Calculated properties

When CF3⁺ formation by elimination of neutral WCl5 from gas-phase W(CF3)Cl5⁺ is calculated with ωB97M-V//ωB97X-D3(BJ) (remark: not checked against measurements), the reaction energy for dissociation at 0 K is 0.38 eV. We ran LAK on r2SCAN geometries on a Ga atom (neighbours O at 1.84, 1.95, 1.97, 1.98 and 2.02 Å; nearest metal Ga at 2.82 Å; 2.48 Å from the defect) at an O vacancy (charge +2; the missing O was bonded to 1 In and 3 Ga; nearest metals In at 2.0 Å, Ga at 2.3 Å, Ga at 2.5 Å, Ga at 2.6 Å and Ga at 2.9 Å) in amorphous indium gallium oxide with an atomic In:Ga ratio of 1:1 (remark: such values missed their lab check; a learned potential made the glass) and found that its C_Q (e²qQ/h) of ⁷¹Ga is 25.5 MHz and its quadrupolar asymmetry is 0.68. We ran LAK on r2SCAN geometries on a Ga atom (bonded to 4 O; 2.89 Å from the defect) at an O vacancy holding two H (charge +2; as one H on metal and a hydroxyl; the missing O was bonded to 2 In, 1 Ga and 1 Zn; nearest metals In at 2.0 Å, Zn at 2.1 Å, Ga at 2.3 Å, In at 2.8 Å and Zn at 3.2 Å) in amorphous InGaZnO4 (a-InGaZnO4) (remark: such values missed their lab check; a learned potential made the glass) and found that its C_Q (e²qQ/h) of ⁷¹Ga is -13.9 MHz. When the appearance of F⁺ from gaseous AsF3 under electron impact (co-products: AsF2 + 2 e⁻) is calculated with r2SCAN-D4//ωB97X-D3(BJ) (remark: not checked against measurements), the reaction threshold energy from thermochemistry at 0 K is 22.48 eV.